First-principles data

| Crystal | Space group | System | experimental value | Method | Remark | Result |
|---|---|---|---|---|---|---|
| FeO(OH)·H₂O | P2₁/c, #14 | - | - | r2SCAN+U+rVV10 | - | largest local moment 3.94 μB; magnetization 0.00 T; FM stabilisation energy against the most favourable competing order -166 meV per magnetic atom |
| Al₄Cd₇CaAs₄S₈ | R3m, #160 | - | - | r2SCAN+rVV10 | - | mean atomic volume 24.5 Å3/atom |
| strontium palladium zinc antimonide (Sr₃PdZn₂Sb₄) | Cm, #8 | NSP calculation | - | DFT-r2SCAN | - | crystallographic density Dx 5.89 g/cm^3; cohesive energy (E_coh) 3.07 eV per atom; DOS at the Fermi level 0.115 per eV per atom |
| BeCN₂ | I4̄m2, #119 | - | - | derived from r2SCAN and from AFQMC on cohesion (with the RPA's size correction) | - | volumetric cohesive energy E_coh/V from auxiliary-field QMC 0.601 eV/Å³ |
| LaGeNbSe5 | Pnma | - | - | r2SCAN+rVV10 | - | formation enthalpy -1.16 eV per atom |
| hafnium titanium carbide (Hf₂Ti₃C₄) | C2/m, #12 | - | - | DFT-r2SCAN | - | formation enthalpy -0.94 eV per atom |
| praseodymium ruthenium oxide (Pr₈Ru₄O₁₉) | P4̄, #81 | - | - | DFT-r2SCAN | - | mean atomic volume 14.6 Å3/atom |
| MnTcO3 | R32 | - | - | DFT-HSE06 | - | calculated direct gap Eg^dir 2.67 eV; crystallographic density Dx 5.96 g/cm^3; energy relative to competing phases 39 meV atom⁻¹ |
| B4CN4 | P3m1 | - | - | r2SCAN+rVV10 | - | crystallographic density Dx 3.51 g/cm^3; energy relative to competing phases 73 meV atom⁻¹; cohesive energy (E_coh) 6.95 eV per atom |
| lithium manganese gallium germanide (LiMn₂GaGe₂) | P4mm, #99 | - | - | DFT-r2SCAN | - | formation enthalpy -0.17 eV per atom |
| zinc scandium nitride (Zn₃Sc₂N₄) | P3̄m1, #164 | - | - | DFT-r2SCAN | - | formation enthalpy -0.86 eV per atom |
| lanthanum copper oxide (LaCu₃O₆) | P1̄, #2 | - | - | DFT-r2SCAN | - | formation enthalpy -1.36 eV per atom |
| YS2 | P21/c | - | YS2 (phase not stated): density 4.25 g/cm³ | r2SCAN+rVV10 | - | crystallographic density Dx 4.24 g/cm^3; cohesive energy (E_coh) 5.54 eV per atom |
| tantalum vanadium carbide (TaV₅C₃) | C2/m, #12 | (310) facet | - | DFT-r2SCAN | - | surface formation energy 2.79 J/m^2 |
| potassium lithium niobium oxide (KLiNb₂O₄) | P3̄m1, #164 | - | - | r2SCAN+rVV10 | - | formation enthalpy -2.53 eV per atom |
| Ca-Nd-Co compound CaNdCo₂ | R3m, #160 | double counting: fixed, kelvin: 600 | - | PBEsol+DMFT at 600 K with a fixed double counting, paramagnetic | 4f levels left out; 4f moments left out | Eg (DMFT, paramagnetic) 0.0 eV; m*/m_band (DMFT) 1.70; γ_DMFT per f.u. 31.1 mJ/(mol K²); largest persistent on-site moment along one axis in the paramagnetic DMFT solution 0.50 μB; largest DMFT instantaneous on-site magnetic moment (z component) 1.49 μB |
| Ta-V-Mn compound TaVMn | Imma, #74 | - | - | r2SCAN+rVV10 | - | formation enthalpy -0.18 eV per atom |
| Fe-Co-Ir-Pt compound Fe₆CoIrPt | P3̄m1, #164 | (101̄0) facet | - | DFT-r2SCAN | - | surface formation energy 2.47 J/m^2 |
| PrEuTiO4 | Cc | - | - | r2SCAN+U | 4f moments left out | largest local moment 6.62 μB; magnetization 0.96 T; FM stabilisation energy against the most favourable competing order 2 meV per magnetic atom |
| iron aluminum silicide (Fe₂Al₂Si₃) | P6₃/mmc, #194 | - | - | DFT-r2SCAN | the magnetic order is undecided | net magnetic moment μ 0.03 μB per atom |
| SrMo2O7 | P1 | no spin | - | DFT-r2SCAN | - | formation enthalpy -2.46 eV per atom |
| Fe-Pd compound Fe₅Pd | F4̄3m, #216 | - | - | DFT-r2SCAN | - | net magnetic moment μ 2.40 μB per atom |
| gallium oxide (Ga₄O₃) | Pnnm, #58 | - | - | DFT-r2SCAN | - | formation enthalpy -1.25 eV per atom |
| Sr2Sc2O5 | Pnma | - | - | DFT-r2SCAN | - | formation enthalpy -3.46 eV per atom |